{"compound": "gaseous Pt(CO)3(py)", "system": "name: tricarbonyl(pyridine)platinum", "method": "ωB97M-V//ωB97X-D3(BJ)", "weight of C-centered 2p orbitals in the fragmented anion's excess-electron orbital [%]": 64, "weight of O-centered 2p orbitals in the fragmented anion's excess-electron orbital [%]": 24, "fraction of the fragmented anion's excess-electron orbital lying outside the occupied free-atom shells [%]": 13, "r_rms of the excess-electron orbital (fragmented anion) [Å]": 2.4}